Computed values

Q: What does PBEsol give for Au$_7$AgCuSn$_3$ (Imm2, #44) (+1.2% axial strain in the [010] direction)?
A: The electronic density of states near the Fermi level (within about 0.4 eV) is 0.306 states/eV per atom, the elastic strain energy is 0.441 meV per atom and the axial stress under uniaxial loading (tensile positive) is 0.600 GPa.

Q: What does PBEsol give for TiCoNiAl (P4/nmm)?
A: The electronic density of states near the Fermi level (within about 0.4 eV) is 0.804 states/eV per atom and the relative energy E$_{rel}$ (reference: F-43m ordering) is 72.52 meV per atom.

Q: What does MVS give for Ta7Co6 (R-3m)?
A: The electronic density of states near the Fermi level (within about 0.4 eV) is 1.033 states/eV per atom.

Q: What does HSE06+D3(BJ) give for Pd$_3$TaTeSe$_7$ (Pm, #6)?
A: The electronic density of states near the Fermi level (within about 0.4 eV) is 0.291 states/eV per atom.

Task: estimate the HSE06 result for CMn₂ (No. 12) (++−− spin pattern).
Answer: electronic density of states near the Fermi level (within about 0.4 eV) 0.253 states/eV per atom and maximum atom-resolved spin moment 2.623 Bohr magnetons

Q: What does PBEsol+SOC give for Ta$_2$HfGe$_3$C$_6$ (P3m1, #156)?
A: The electronic density of states near the Fermi level (within about 0.4 eV) is 0.298 states/eV per atom.

Q: What does r2SCAN give for CoNi$_7$Si$_2$Ge$_2$ (Pm, #6) (+2% isotropic strain within the (010) plane)?
A: The electronic density of states near the Fermi level (within about 0.4 eV) is 0.421 states/eV per atom, the elastic strain energy is 6.042 meV per atom and the mean in-plane normal stress in the tension-positive convention is 4.222 GPa.

Task: estimate the r2SCAN result for Mn$_4$Ru$_8$SbAs$_3$ (Pm-3m, #221).
Answer: electronic density of states near the Fermi level (within about 0.4 eV) 0.518 states/eV per atom, degree of spin polarisation around E$_F$ 88.20 % and maximum atom-resolved spin moment 3.717 Bohr magnetons